* W2TeO9 (Cmmm): PBE0@PBE calculated band gap 2.9 eV
* orthorhombic CaHf₂O₆Sn (#38): PBE0@PBE calculated band gap 5.1 eV